| compound | space group | case | theory | remark | result | expt. |
|---|---|---|---|---|---|---|
| delta′-Ti2N | I41/amd | - | PBEsol+DMFT | - | highest long-lived on-site d-electron moment in the paramagnetic (PM) phase 0.048 μ_B; maximum equal-time d-shell moment 1.558 μ_B; quasiparticle mass enhancement 1.201 | - |
| FeLuSi | P-62m | - | r2SCAN | - | density of states within about 0.2 eV of the Fermi energy 0.417 states/eV per atom; spin polarisation in the vicinity of the Fermi level -13.13 %; maximum local spin moment 2.967 μ_B | - |
| Al3InSb3As | P3m1 | - | r2SCAN | - | ρ 4.532 g cm⁻³; mean distance to the closest neighbouring atom 2.621 angstrom; a-axis length 4.334 angstrom; lattice parameter c 14.33 angstrom; average Sb-site bond length (4 nearest neighbors) 2.701 angstrom | - |
| NbAg8 | I4/mmm | - | PBEsol+SOC | - | density of states within about 0.2 eV of the Fermi energy 0.705 states/eV per atom | - |
| β-SiC | - | ε_biax = +2% in the (111) plane | AM05 | - | directionally averaged hole effective mass (harmonic mean) 0.508 m_0; energy relative to the unstrained structure 14.27 meV atom⁻¹; average in-plane normal stress (+ tensile, − compressive) 10.91 GPa | unstrained SiC (3C, F-43m): hole mass = 0.45 m_e |
| GaSc5P6 | P4/mmm | - | PBEsol | - | density of states within about 0.4 eV of the Fermi energy 0.239 states/eV per atom | - |
| orthorhombic Ni2Si | - | ε_biax = -0.75% in the (100) plane | LDA | - | density of states within about 0.4 eV of the Fermi energy 0.393 states/eV per atom | - |
| MnGa2SbO8 | Cmmm | at 5 GPa | HSE06 | - | average volume per atom 10.0 Å³ per atom | - |
| NbYSe4 | I41/a | at a pressure of 6 GPa | HSE06 | - | calculated lowest direct bandgap 1.015 eV | - |
| SnNbSe4 | - | isolated sheet, ε_biax = +3% in plane | r2SCAN | - | WF 5.69 eV | - |
| IrNb5 | Cmmm | at a pressure of 12 GPa | r2SCAN | - | density of states within about 0.2 eV of the Fermi energy 0.532 states/eV per atom | - |
| C6Cl6 | P21/c | -0.5% biaxial strain in the (100) plane | HSE06+D3 | - | calculated E_gap 4.64 eV | - |
| TiHf2Si2 | C2/m | - | r2SCAN+rVV10 | doubtful: it includes the strain energy of another functional's geometry | heat of formation -0.74 eV per atom | - |
| SnAgSr | P-62m | - | PBEsol | - | density of states within about 0.2 eV of the Fermi energy 0.428 states/eV per atom; Hill shear modulus 27.49 GPa; VRH Young's modulus 69.52 GPa; C11 80.84 GPa; C12 32.46 GPa; C13 33.41 GPa | - |
| Ta2RhAuCo2Cd2 | P-4m2 | +1% biaxial strain in the (110) plane | BEEF-vdW | - | calculated E_gap 0.00 eV | - |
| PdTa | P4/nmm | ε_[100] = +2%, uniaxial | LAK | - | density of states within about 0.2 eV of the Fermi energy 0.480 states/eV per atom; mean Fermi velocity ⟨vF⟩ 4.853 10⁵ m/s | - |
| VHf2Si2 | P4/mbm | - | PBEsol | doubtful: two programs disagree under PBEsol | Im(ñ) at 589 nm 2.875 | - |
| CuAgSe6 | C2/m | ε_biax = +2% in the (100) plane, all other strains zero | rev-vdW-DF2 | - | density of states within about 0.2 eV of the Fermi energy 0.354 states/eV per atom; energy relative to the unstrained structure 3.563 meV atom⁻¹; average in-plane normal stress (+ tensile, − compressive) 1.172 GPa | - |
| Hg4Cd2S3Se3 | Cm | ε_biax = -2.4% in the (100) plane | r2SCAN | - | average volume per atom 27.3 Å³ per atom | - |
| BaGe3O4 | P-62c | - | HSE06 | - | calculated E_gap 3.08 eV | - |
| In2BAl2P5 | I-4m2 | - | MACE-MPA-0 (machine-learned potential) | - | bulk elastic modulus 84 GPa | - |
| LiLa2O3H | Immm | - | r2SCAN | - | average volume per atom 12.4 Å³ per atom | - |
| Mg3NiO4 | Cmmm | - | LDA | - | magnetic moment per atom 0.00 μB per atom | - |
| CH4N2Se | P21212 | at a pressure of 1 GPa | r2SCAN+D3(BJ) | doubtful | directionally averaged hole effective mass (harmonic mean) 1.085 m_0 | - |
| VCoGe | Pnma | +2% biaxial strain in the (100) plane | OFR2 | - | density of states within about 0.4 eV of the Fermi energy 0.960 states/eV per atom | - |
| Ga3Al2N3As2 | C2 | ε_biax = +3% in the (001) plane, all other strains zero | r2SCAN | doubtful | directionally averaged hole effective mass (harmonic mean) 0.295 m_0 | - |
| Ni4Ru5 | I4/mmm | - | SevenNet-l3i5 (machine-learned potential) | - | average volume per atom 12.6 Å³ per atom | - |
| PbSnGe4Si10 | Amm2 | ε_biax = -0.75% in the (010) plane | evGW@r2SCAN | - | calculated E_gap 0.75 eV | - |
| PtSnZrS6 | P3m1 | ε_biax = +1% in the (0001) plane | HSE06+D3 | - | a-axis length 3.641 angstrom; lattice parameter c 17.16 angstrom; ρ 5.034 g cm⁻³; mean distance to the closest neighbouring atom 2.501 angstrom; shortest bond length from Sn to its first coordination sphere 2.555 angstrom; maximum distance from Sn to its first-shell neighbors 2.555 angstrom | - |
| Sc2CuGa2 | Amm2 | - | PBEsol | - | heat of formation -0.54 eV per atom | - |
| TiHf2S6 | R-3 | at a pressure of 2 GPa | r2SCAN+D3(BJ) | - | average volume per atom 20.2 Å³ per atom | - |
| ScKC2O6 | R-3 | - | HSE06 | - | strong optical absorption onset E_onset at 10 μm⁻¹ 6.683 eV; reflectivity R(λ = 589 nm) 5.923 %; RI at 589 nm 1.643; Im(ñ) at 589 nm 0.000; RI at 193 nm 2.037; Im(ñ) at 193 nm 0.059 | - |